ScAl7N8 in Cm, no. 8, Re_Al center, an ordered alloy, on the 2a site with 4 N neighbours at a mean 1.91 Å / DFT-r2SCAN / rhenium Bader net charge at a total defect charge of +4 2.41 e / rhenium Bader net charge at a total defect charge of +3 2.19 e / rhenium Bader net charge at a total defect charge of +2 1.99 e